C8H7CoN3OS2 (P-1); r2SCAN+rVV10 shifted to the HSE06 gap; RI at 589 nm (vibration direction 55° from a) 1.72; index of refraction at 589 nm for light polarized 17° from the c-axis 1.81; n(589 nm) at 45° from the b axis 2.08